Computed values

At the DFT-PBEsol level, WSiC2 (P3m1, #156) shows a ΔHf of 0.22 eV per atom. At the DFT-PBE level, MgYRu (Cmcm, #63) (remark: doubtful: it includes the strain energy of another functional's geometry) shows a ΔHf of -0.06 eV per atom.